First-principles data

formula  space group  system  theory  remark  result
Ba2SrMnReO8  R3m  -  HSE06  -  formation energy -2.14 eV/atom
Y3CuZrS7  P6_3mc  -  HSE06  -  volume 21.4 Å³/atom
Sn4AsSbBr2  P2/m  on the lattice of Pb4AsSbBr2  r²SCAN  doubtful: differences from other cells or methods may come from unequal k-meshes, smearings or other settings  lowest optical phonon at the zone centre (negative if imaginary) -42.64 cm⁻¹
YMo2B6  P6/mmm  on the lattice of YNb2B6  optB88-vdW  -  density of states within about 0.2 eV of the Fermi level 0.519 states/eV per atom